| compound | system | method | remark | average cation–anion–cation bond angle between linked octahedra [degrees] |
|---|---|---|---|---|
| perovskite-type CaTiO3 with 1 Ti and 1 vacancy, both on the Ca sublattice, per 8 formula units | lowest-energy ordering among those sampled, stress-free, SG Pmm2, pseudocubic lattice parameters ordered a ≤ b ≤ c | LDA | not checked against measurements; the perovskite cell's tilts and polarity may come from its cation order | 149.4 |